Computed values

amorphous-phase InGaZnO$_4$, Zn atom (bonded to 4 O; 2.28 Å from the defect) at interstitial H (charge -1; as a hydroxyl; nearest metals Zn at 2.3 Å, Ga at 2.3 Å, In at 2.6 Å, Ga at 2.7 Å and Ga at 3.2 Å) | r2SCAN meta-GGA (remark: such values missed their lab check; a learned potential made the glass; it may ionize in a larger cell; metals trap two of the electrons, and in HSE06 such forms are almost never as stable as charge +1; includes a lasting rearrangement of the glass) | zinc-67 quadrupolar coupling C_Q: -27.4 MHz | asymmetry parameter η of the electric field gradient tensor: 0.40
Si [Fd-3m], Sb dopant on the Si lattice site at the Shockley partial with 30° between its line and Burgers vector, Burgers vector 1/6⟨112⟩, line along ⟨110⟩, glide plane (111), core structure: glide set, with its core atoms paired along the line, one defect per 15.4 Å of line | HSE06 on r²SCAN geometries (remark: not checked against measurements) | lowest-formation-energy charge state in the dislocation core, E$_F$ at midgap: 1 e | ground-state charge of the defect in bulk material away from the dislocation, E$_F$ at the middle of the band gap: 1 e
Nb:ZrO$_2$, tetragonal P42/nmc, 12.5% cation-site substitution with 3.12% cation-site vacancies as charge compensation, fully relaxed, single Zr$_{27}$Nb$_4$O$_{64}$ SQS | DFT-LDA (remark: not checked against measurements) | min(a$_{pc}$, b$_{pc}$, c$_{pc}$): 5.015 Å | intermediate pseudocubic lattice parameter: 5.022 Å | longest pseudocubic lattice parameter: 5.130 Å
(101) face of alpha-cristobalite SiO$_2$ carrying 4.9 hydroxyls per square nanometre as single silanols, O atom (in C2H5Cl2HfO2; bonded to H, C and Hf) of the adsorbed product of the step O-HfCl3* + glycol → O-HfCl2(OCH2CH2OH)* + HCl (earlier: HfCl4 binds at O-H and loses Cl as HCl), θ = 0.61 nm⁻² | r²SCAN ΔSCF on r²SCAN+rVV10 geometries (remark: its lab check passed, but had no case like this; the product may have lower forms) | O 1s core-electron binding energy (CEBE) from the adsorbate-free substrate's vacuum level on a scale anchored to one measured line: 540.26 eV | XPS chemical shift of O 1s from the substrate component: 2.29 eV | O 1s CLS in the initial-state approximation, relative to the substrate peak: 1.86 eV | final-state (screening) contribution to the O 1s binding energy shift from the substrate line: 0.43 eV
o-HfO$_2$ [Pca2$_1$], vacant Hf site ($\mathrm{Va_{Hf}}$), M$_{tot}$ = 1 μ_B at q = -1, M$_{tot}$ = 0 μ_B at q = -2 | HSE06 hybrid DFT | ε(-1/-2) − E$_v$: 1.89 eV | E$_c$ − ε(-1/-2): 4.19 eV
CH$_3$CH$_2$O(a) → CH$_3$CHO(a) + H(a) on the W(110) facet | RPBE//rev-vdW-DF2 | forward activation barrier from the adsorbed reactant: 0.93 eV
an adatom of Ni on free-standing monolayer 1T-ZrS2 | dielectric-dependent range-separated hybrid r²SCAN | highest accessible stable charge state q: 2 e | lowest stable charge state: -1 e
SiCl$_2$F(ads) → SiClF(ads) + Cl(ads) on Si-terminated NiSi$_2$(111) | harmonic transition-state theory on r²SCAN+rVV10//rev-vdW-DF2 (remark: the same calculation in rev-vdW-DF2 missed its lab check on barriers) | lg(k$_{fwd}$/s⁻¹) at 200 °C: 2.6 | lg(k$_{fwd}$/s⁻¹) at 300 °C: 4.4 | lg(k$_{fwd}$/s⁻¹) at 400 °C: 5.6 | log10 of the reverse rate constant in s⁻¹ at 300 °C, per site at unit coverages: 5.9
amorphous hydrogenated silicon nitride (SiN:H) with 20 atomic percent hydrogen (simulation cell Si$_{44}$N$_{62}$H$_{26}$), one Xe atom, at the bottleneck of one cell, in a ring of 8 Si and 8 N atoms, centered 1.27 Å from the nearest atom of the unperturbed glass, shortest contact Xe–H 2.46 Å | rev-vdW-DF2 on r²SCAN+rVV10 geometries (remark: not checked against measurements; the glass is a bond-switching model) | activation energy for permeation, from the gas phase to the top of the easiest path through the glass: 5.22 eV | diffusion barrier (highest point on the lowest-barrier path through the glass, relative to the lowest-energy site): 4.20 eV
the reaction (Cp)* → cyclo[CCHCHCHCH]* + H* on Si-terminated PtSi(011) (axes b < a < c) | RPBE//rev-vdW-DF2 (remark: no saddle, as the path falls straight to the products) | peak energy of the proposed reaction pathway with respect to the adsorbed reactant: 1.22 eV
Σ27 (552)[1-10] symmetric tilt grain boundary in fcc Cu | r²SCAN + Landauer transport (remark: this method missed its lab check) | resistance–area product (RA): 0.241 fΩ m² | average electron reflection coefficient: 21.7 % | conductance per area from the Landauer formula: 0.9003 ×10¹⁵ S/m²
tetragonal PbTiO$_3$(001) film (space group P4mm) between two short-circuited RuO$_2$-terminated SrRuO$_3$(001) electrodes, 17 cation planes thick, ending in PbO, cubic perovskite SrRuO3 strained to fit the film, abrupt single-domain model, with Ba in place of all the outermost cations at its top interface, polarized away from the top interface, planes counted from the interface that the polarization points away from | r²SCAN+rVV10 (remark: not checked against measurements) | layer-projected DOS at the Fermi energy, cation layer 13: 5e-05 per eV per cation | layer-projected DOS at the Fermi energy, cation layer 14: 0.0013 per eV per cation | layer-projected DOS at the Fermi energy, cation layer 15: 0.0028 per eV per cation | layer-projected DOS at the Fermi energy, cation layer 16: 0.022 per eV per cation | layer-projected DOS at the Fermi energy, cation layer 17: 0.10 per eV per cation